Crystal	System	Functional	Remark	Result
reaction MoCp(CO)2(NO)* + O* → Mo(cyclo[CCHCHCHCH])(CO)2(NO)* + OH* on Mo(110) precovered with 11.4 O per nm²	1.75 nm² cell	harmonic transition-state theory on RPBE//rev-vdW-DF2	the layer rearranges into a higher form than its reference, and a lower one may exist; the layer rearranges into a lower form than its reference; the layer has a lower arrangement that the search missed; may be too fast, as any rise to the separated fragments isn't counted	base-10 logarithm of the per-site forward rate constant in s⁻¹ at 200 °C and unit coverages -9.4; base-10 logarithm of the per-site forward rate constant in s⁻¹ at 300 °C and unit coverages -5.5; base-10 logarithm of the per-site forward rate constant in s⁻¹ at 400 °C and unit coverages -2.7
CH3CH(CH3)OH* dissociation to CH3CH(CH3)O* and H* on Ru(0001) with 1.9 preadsorbed methylcyclopentadienyl groups per nm²	1.59 nm² cell	harmonic transition-state theory on rev-vdW-DF2	this method missed its lab check on clean surfaces' barriers; may be too fast, as any rise to the separated fragments isn't counted	log10 of the rate constant of the forward reaction in s⁻¹ at 200 °C 8.6; log10 of the rate constant of the forward reaction in s⁻¹ at 300 °C 9.3; log10 of the rate constant of the forward reaction in s⁻¹ at 400 °C 9.9
dissociation of cyclo[CH2CH2CHCHCH]* into CpH* and H* on the Ir(100) surface	-	harmonic transition-state theory on optB88-vdW//rev-vdW-DF2	the same calculation in rev-vdW-DF2 missed its lab check on barriers	log10 of the rate constant of the forward reaction in s⁻¹ at 200 °C 11.8; log10 of the rate constant of the forward reaction in s⁻¹ at 300 °C 12.1; log10 of the rate constant of the forward reaction in s⁻¹ at 400 °C 12.2; log₁₀(k_−1/s⁻¹), reverse step, per site with θ = 1 for each reacting adsorbate, T = 300 °C 4.8
the reaction C2H6* → C2H5* + H* on Al/Cu-terminated η2-CuAl(001) (axes b < c < a)	-	harmonic transition-state theory on r2SCAN+rVV10//rev-vdW-DF2	the same calculation in rev-vdW-DF2 missed its lab check on barriers	log10 of the rate constant of the forward reaction in s⁻¹ at 200 °C -1.9; log10 of the rate constant of the forward reaction in s⁻¹ at 300 °C 0.4; log10 of the rate constant of the forward reaction in s⁻¹ at 400 °C 2.0; log₁₀(k_−1/s⁻¹), reverse step, per site with θ = 1 for each reacting adsorbate, T = 300 °C 1.0; log10 of the reactive sticking probability at 300 °C -11.4
conversion of Ni(CH3N(CH2)CH2CH2N(CH3)CH3)Cl2* to NiCl2* plus CH3N(CH2)CH2CH2N(CH3)CH3* on the NiAl(100) slab terminated by aluminum	-	harmonic transition-state theory on RPBE//rev-vdW-DF2	-	log10 of the rate constant of the forward reaction in s⁻¹ at 200 °C 10.0; log10 of the rate constant of the forward reaction in s⁻¹ at 300 °C 10.9; log10 of the rate constant of the forward reaction in s⁻¹ at 400 °C 11.5; log₁₀(k_−1/s⁻¹), reverse step, per site with θ = 1 for each reacting adsorbate, T = 300 °C 11.7
reaction Hf(CH3O)(MeCp)2(CH3)(NH3)* → Hf(CH3O)(MeCp)2(CH3)(NH2)* + H* on Hf/N-terminated HfN(100)	-	harmonic transition-state theory on optB88-vdW//rev-vdW-DF2	the same calculation in rev-vdW-DF2 missed its lab check on barriers; the barrier may be too low, as DFT didn't follow the whole path; the barrier may be far too high, as the path may not begin at the reactant's lowest pose	log10 of the rate constant of the forward reaction in s⁻¹ at 200 °C -7.9; log10 of the rate constant of the forward reaction in s⁻¹ at 300 °C -4.1; log10 of the rate constant of the forward reaction in s⁻¹ at 400 °C -1.5; log₁₀(k_−1/s⁻¹), reverse step, per site with θ = 1 for each reacting adsorbate, T = 300 °C -7.2
the reaction SiCl* → Cl* + Si* on Si-terminated TaSi2(10-12) precovered with 11.8 Si per nm²	1.53 nm² cell	harmonic transition-state theory on rev-vdW-DF2	this method missed its lab check on clean surfaces' barriers; the surface itself rearranges; the layer rearranges into a higher form than its reference, and a lower one may exist	log10 of the rate constant of the forward reaction in s⁻¹ at 200 °C 4.2; log10 of the rate constant of the forward reaction in s⁻¹ at 300 °C 5.7; log10 of the rate constant of the forward reaction in s⁻¹ at 400 °C 6.7; log₁₀(k_−1/s⁻¹), reverse step, per site with θ = 1 for each reacting adsorbate, T = 300 °C 3.3
SiHCl3* → SiCl3* + H* on Si-terminated IrSi(011) (b < a < c) with 7.6 Cl nm⁻² preadsorbed	1.57 nm² cell	harmonic transition-state theory on RPBE//rev-vdW-DF2	the layer rearranges into a higher form than its reference, and a lower one may exist; may be too fast, as any rise to the separated fragments isn't counted; the reactant is unbound in this method, so this means little	log10 of the rate constant of the forward reaction in s⁻¹ at 200 °C -18.0; log10 of the rate constant of the forward reaction in s⁻¹ at 300 °C -12.9; log10 of the rate constant of the forward reaction in s⁻¹ at 400 °C -9.4
loss of one H atom from adsorbed CH3NH to the Pt(111) surface, leaving CH3N* and H*	-	harmonic transition-state theory on optB88-vdW//rev-vdW-DF2	the same calculation in rev-vdW-DF2 missed its lab check on barriers	log10 of the rate constant of the forward reaction in s⁻¹ at 200 °C 2.7; log10 of the rate constant of the forward reaction in s⁻¹ at 300 °C 4.6; log10 of the rate constant of the forward reaction in s⁻¹ at 400 °C 5.9; log₁₀(k_−1/s⁻¹), reverse step, per site with θ = 1 for each reacting adsorbate, T = 300 °C 1.2
the reaction Si(CH3)3(N(C(CH3)(NCH3))(CH3))* → Si(CH3)2(N(C(CH3)(NCH3))(CH3))* + CH3* on Ni(111)	-	harmonic transition-state theory on rev-vdW-DF2	this method missed its lab check on barriers	log10 of the rate constant of the forward reaction in s⁻¹ at 200 °C 4.1; log10 of the rate constant of the forward reaction in s⁻¹ at 300 °C 5.6; log10 of the rate constant of the forward reaction in s⁻¹ at 400 °C 6.6; log₁₀(k_−1/s⁻¹), reverse step, per site with θ = 1 for each reacting adsorbate, T = 300 °C -2.5; log10 of the reactive sticking probability at 300 °C -3.2
reaction Sc(N(CH3)2)3* → Sc(CH3NCH2)(N(CH3)2)2* + H* on Al/Sc-terminated Al3Sc(111) precovered with 10.3 H per nm²	2.03 nm² cell	harmonic transition-state theory on r2SCAN+rVV10//rev-vdW-DF2	the same calculation in rev-vdW-DF2 missed its lab check on clean surfaces' barriers; the surface itself rearranges; may be too fast, as any rise to the separated fragments isn't counted	log10 of the rate constant of the forward reaction in s⁻¹ at 200 °C 1.3; log10 of the rate constant of the forward reaction in s⁻¹ at 300 °C 3.3; log10 of the rate constant of the forward reaction in s⁻¹ at 400 °C 4.7
the reaction Ti(CH3CH(CH3)O)4* → Ti(CH3CH(CH3)O)3* + CH3CH(CH3)O* on Si-terminated C54-TiSi2(111)	-	harmonic transition-state theory on optB88-vdW//rev-vdW-DF2	the same calculation in rev-vdW-DF2 missed its lab check on barriers	log10 of the rate constant of the forward reaction in s⁻¹ at 200 °C -2.6; log10 of the rate constant of the forward reaction in s⁻¹ at 300 °C 0.0; log10 of the rate constant of the forward reaction in s⁻¹ at 400 °C 1.9
AlH(CH3)2Cl* → AlH(CH3)2* + Cl* on Al/Cu-terminated θ-CuAl2(101)	-	harmonic transition-state theory on r2SCAN+rVV10//rev-vdW-DF2	the same calculation in rev-vdW-DF2 missed its lab check on barriers; a bond is so stretched that an adsorbate may be little more than its pieces	log10 of the rate constant of the forward reaction in s⁻¹ at 200 °C 7.8; log10 of the rate constant of the forward reaction in s⁻¹ at 300 °C 8.7; log10 of the rate constant of the forward reaction in s⁻¹ at 400 °C 9.3
reaction TiCl4* → TiCl3* + Cl* on Al-terminated γ-TiAl(110) precovered with 3.7 CH3CH(CH2)CH3 per nm²	1.37 nm² cell	harmonic transition-state theory on rev-vdW-DF2	this method missed its lab check on clean surfaces' barriers; the layer rearranges into a higher form than its reference, and a lower one may exist; the barrier may be too high, as the path starts above the reactants' lowest state; the surface itself rearranges; may include a further rebuilding of the surface; may be too fast, as any rise to the separated fragments isn't counted	log10 of the rate constant of the forward reaction in s⁻¹ at 200 °C 9.7; log10 of the rate constant of the forward reaction in s⁻¹ at 300 °C 10.4; log10 of the rate constant of the forward reaction in s⁻¹ at 400 °C 10.9
RuH2(ads) → RuH(ads) + H(ads) on RuAl(110) with mixed Al/Ru termination	-	harmonic transition-state theory on rev-vdW-DF2	this method missed its lab check on barriers	log10 of the rate constant of the forward reaction in s⁻¹ at 200 °C 10.3; log10 of the rate constant of the forward reaction in s⁻¹ at 300 °C 10.8; log10 of the rate constant of the forward reaction in s⁻¹ at 400 °C 11.1; log₁₀(k_−1/s⁻¹), reverse step, per site with θ = 1 for each reacting adsorbate, T = 300 °C 9.1
Rh(CH2CHCH2)(CO)2* → Rh(CH2CCH2)(CO)2* + H* on Si-terminated RhSi(011) (MnP type, b < a < c) with 7.6 Cl nm⁻² preadsorbed	1.58 nm² cell	harmonic transition-state theory on r2SCAN+rVV10//rev-vdW-DF2	the same calculation in rev-vdW-DF2 missed its lab check on clean surfaces' barriers; the layer rearranges into a higher form than its reference, and a lower one may exist; the barrier may be too low, as DFT didn't follow the whole path; may be too fast, as any rise to the separated fragments isn't counted	log10 of the rate constant of the forward reaction in s⁻¹ at 200 °C 4.3; log10 of the rate constant of the forward reaction in s⁻¹ at 300 °C 6.1; log10 of the rate constant of the forward reaction in s⁻¹ at 400 °C 7.4; log10 of the reactive uptake coefficient at 300 °C, excluding site blocking by the layer -2.4
Al(acac)(CH3)* → Al(acac)* + CH3* on the Rh(100) surface	acac: acetylacetonate	harmonic transition-state theory on optB88-vdW//rev-vdW-DF2	the same calculation in rev-vdW-DF2 missed its lab check on barriers	log10 of the rate constant of the forward reaction in s⁻¹ at 200 °C 3.8; log10 of the rate constant of the forward reaction in s⁻¹ at 300 °C 5.3; log10 of the rate constant of the forward reaction in s⁻¹ at 400 °C 6.3; log₁₀(k_−1/s⁻¹), reverse step, per site with θ = 1 for each reacting adsorbate, T = 300 °C 8.7
reaction Pt(MeCp)(CH2)(CH3)2* → Pt(MeCp)(CH3)2* + CH2* on Si-terminated PtSi(011) (axes b < a < c)	-	harmonic transition-state theory on r2SCAN+rVV10//rev-vdW-DF2	the same calculation in rev-vdW-DF2 missed its lab check on barriers	log10 of the rate constant of the forward reaction in s⁻¹ at 200 °C 6.3; log10 of the rate constant of the forward reaction in s⁻¹ at 300 °C 7.5; log10 of the rate constant of the forward reaction in s⁻¹ at 400 °C 8.4; log₁₀(k_−1/s⁻¹), reverse step, per site with θ = 1 for each reacting adsorbate, T = 300 °C 5.7
the reaction NbCl5* + Si* → NbCl4* + SiCl* on Si-terminated NbSi2(10-12) precovered with 13.7 Si per nm²	1.53 nm² cell	harmonic transition-state theory on rev-vdW-DF2	this method missed its lab check on clean surfaces' barriers; a ligand has nearly left the adsorbed molecule; the surface itself rearranges; the layer has a lower arrangement that the search missed; may be too fast, as any rise to the separated fragments isn't counted	base-10 logarithm of the per-site forward rate constant in s⁻¹ at 200 °C and unit coverages 5.5; base-10 logarithm of the per-site forward rate constant in s⁻¹ at 300 °C and unit coverages 6.8; base-10 logarithm of the per-site forward rate constant in s⁻¹ at 400 °C and unit coverages 7.7
Al(N(CH3)2)(C2H5)2* ⟶ Al(C2H5)2* + N(CH3)2* over the Al termination of D023-type ZrAl3(110)	-	harmonic transition-state theory on RPBE//rev-vdW-DF2	a stray imaginary mode, so a lower structure may lie near; a reactant or product has no intact minimum; further bonds break past the saddle	log10 of the rate constant of the forward reaction in s⁻¹ at 200 °C 8.9; log10 of the rate constant of the forward reaction in s⁻¹ at 300 °C 9.8; log10 of the rate constant of the forward reaction in s⁻¹ at 400 °C 10.4; log10 of the reactive sticking probability at 300 °C -4.9
elementary step CH3C(C)NCCHN* → CH3C(C)NC* + HCN* on CoAl(110) (Al/Co termination) precovered with 3.3 AlCl per nm²	0.91 nm² cell	harmonic transition-state theory on optB88-vdW//rev-vdW-DF2	the same calculation in rev-vdW-DF2 missed its lab check on clean surfaces' barriers; the barrier may be too high, as the path starts above the reactants' lowest state	log10 of the rate constant of the forward reaction in s⁻¹ at 200 °C 0.2; log10 of the rate constant of the forward reaction in s⁻¹ at 300 °C 2.6; log10 of the rate constant of the forward reaction in s⁻¹ at 400 °C 4.3; log₁₀(k_−1/s⁻¹), reverse step, per site with θ = 1 for each reacting adsorbate, T = 300 °C -5.2
acac(ads) + HI(ads) → Hacac(ads) + I(ads) on Cu(111)	Hacac: acetylacetone (enol), acac: acetylacetonate	harmonic transition-state theory on optB88-vdW//rev-vdW-DF2	the same calculation in rev-vdW-DF2 missed its lab check on barriers; no saddle, as the path falls straight to the products	base-10 logarithm of the per-site forward rate constant in s⁻¹ at 200 °C and unit coverages 12.3; base-10 logarithm of the per-site forward rate constant in s⁻¹ at 300 °C and unit coverages 12.1; base-10 logarithm of the per-site forward rate constant in s⁻¹ at 400 °C and unit coverages 11.9; log₁₀(k_−1/s⁻¹), reverse step, per site with θ = 1 for each reacting adsorbate, T = 300 °C -0.7
the reaction Si2Cl6* → 2 SiCl3* on Co/Si-terminated CoSi(100) precovered with 3.4 CO per nm²	1.17 nm² cell	harmonic transition-state theory on RPBE//rev-vdW-DF2	only an estimate, as no saddle converged; may be too fast, as any rise to the separated fragments isn't counted; the reactant is unbound in this method, so this means little	log10 of the rate constant of the forward reaction in s⁻¹ at 200 °C 1.0; log10 of the rate constant of the forward reaction in s⁻¹ at 300 °C 3.1; log10 of the rate constant of the forward reaction in s⁻¹ at 400 °C 4.5
reaction Ti(CH2)(CH3)Cp2* → Ti(CH3)Cp2* + CH2* on Si/Ti-terminated Ti5Si3(0001)	-	harmonic transition-state theory on optB88-vdW//rev-vdW-DF2	the same calculation in rev-vdW-DF2 missed its lab check on barriers; a bond is so stretched that an adsorbate may be little more than its pieces; the program warned about an electronic state; an adsorbate's ring lies on the surface, and has nearly left its metal; the barrier may be far too high, as the path may not begin at the reactant's lowest pose	log10 of the rate constant of the forward reaction in s⁻¹ at 200 °C 2.9; log10 of the rate constant of the forward reaction in s⁻¹ at 300 °C 4.6; log10 of the rate constant of the forward reaction in s⁻¹ at 400 °C 5.8
elementary step Si3H8(ads) → SiH3SiHSiH3(ads) + H(ads) on CO-precovered (5.7 nm⁻²) δ-Ni2Si(100) with Ni termination, indexed in the b < a < c setting	1.05 nm² cell	harmonic transition-state theory on r2SCAN+rVV10//rev-vdW-DF2	the same calculation in rev-vdW-DF2 missed its lab check on clean surfaces' barriers; the layer rearranges into a higher form than its reference, and a lower one may exist; it may split as it lands	log10 of the rate constant of the forward reaction in s⁻¹ at 200 °C 7.9; log10 of the rate constant of the forward reaction in s⁻¹ at 300 °C 8.8; log10 of the rate constant of the forward reaction in s⁻¹ at 400 °C 9.4
surface reaction SiFI3(a) → SiI3(a) + F(a) on the Si termination of hexagonal MoSi2(10-11)	-	harmonic transition-state theory on r2SCAN+rVV10//rev-vdW-DF2	the same calculation in rev-vdW-DF2 missed its lab check on barriers	log10 of the rate constant of the forward reaction in s⁻¹ at 200 °C 0.9; log10 of the rate constant of the forward reaction in s⁻¹ at 300 °C 2.9; log10 of the rate constant of the forward reaction in s⁻¹ at 400 °C 4.4; log10 of the reactive sticking probability at 300 °C -8.8
CH3NCH2(ads) → CH3NCH(ads) + H(ads) on CoSi2(110) with mixed Co/Si termination	-	harmonic transition-state theory on optB88-vdW//rev-vdW-DF2	the same calculation in rev-vdW-DF2 missed its lab check on barriers	log10 of the rate constant of the forward reaction in s⁻¹ at 200 °C 7.6; log10 of the rate constant of the forward reaction in s⁻¹ at 300 °C 8.6; log10 of the rate constant of the forward reaction in s⁻¹ at 400 °C 9.2; log₁₀(k_−1/s⁻¹), reverse step, per site with θ = 1 for each reacting adsorbate, T = 300 °C 9.2; log10 of the reactive sticking probability at 300 °C 0.0
splitting of CHCCHCHC* into CCHCHC* and CH* on the Ni2Al3(10-11) surface with aluminum as the outermost layer	-	harmonic transition-state theory on optB88-vdW//rev-vdW-DF2	the same calculation in rev-vdW-DF2 missed its lab check on barriers	log10 of the rate constant of the forward reaction in s⁻¹ at 200 °C -1.4; log10 of the rate constant of the forward reaction in s⁻¹ at 300 °C 1.1; log10 of the rate constant of the forward reaction in s⁻¹ at 400 °C 2.9; log₁₀(k_−1/s⁻¹), reverse step, per site with θ = 1 for each reacting adsorbate, T = 300 °C -4.3
the reaction Mo(HBr)NBr2* → MoNBr2* + HBr* on Mo/N-terminated β-Mo2N(001)	-	harmonic transition-state theory on optB88-vdW//rev-vdW-DF2	the same calculation in rev-vdW-DF2 missed its lab check on barriers; a bond is so stretched that an adsorbate may be little more than its pieces; the saddle has no imaginary mode on a rigid slab	log10 of the rate constant of the forward reaction in s⁻¹ at 200 °C 12.2; log10 of the rate constant of the forward reaction in s⁻¹ at 300 °C 12.2; log10 of the rate constant of the forward reaction in s⁻¹ at 400 °C 12.2
H loss from SiHCl3* to give SiCl3* and H* on the Si-terminated (112) facet of tetragonal-phase WSi2 already carrying 12.9 O adatoms per nm²	1.24 nm² cell	harmonic transition-state theory on rev-vdW-DF2	this method missed its lab check on clean surfaces' barriers; the surface itself rearranges; may include a further rebuilding of the surface	log10 of the rate constant of the forward reaction in s⁻¹ at 200 °C 0.5; log10 of the rate constant of the forward reaction in s⁻¹ at 300 °C 2.6; log10 of the rate constant of the forward reaction in s⁻¹ at 400 °C 4.1; log₁₀(k_−1/s⁻¹), reverse step, per site with θ = 1 for each reacting adsorbate, T = 300 °C -0.1; log10 of the reactive uptake coefficient at 300 °C, excluding site blocking by the layer -9.5